Calculations on HfTa$_{3}$Mn$_{4}$ (No. 123) with DFT-r2SCAN yield a net magnetic moment of 0.0 μB per atom.